Calculated properties

reaction Al(Me-amd)(C2H5)2* → Al(Me-amd)(C2H5)* + C2H5* on Al-terminated θ-CuAl2(001), Me-amd: N,N'-dimethylacetamidinate by RPBE//rev-vdW-DF2 (remark: this method puts whole depositions too far uphill) => reaction energy (each species adsorbed separately) -0.45 eV
clean Ru(0001), reaction Ti(NMe2)4 → Ti(NMe2)3* + NMe2* (Ti(NMe2)4 = tetrakis(dimethylamido)titanium) at a full inhibitor layer of aniline (bound by aniline → C6H6N* + ½ H2; 1.9 per nm²), supercell area 1.57 nm², p_gas = 10 Pa by transition-state theory on optB88-vdW//r2SCAN+rVV10 (remark: not checked against measurements; from a constrained structure, not a true saddle; with estimated vibrations) => log10 of the rate constant of the reaction from the adsorbed state in s⁻¹ (250 °C) -6.0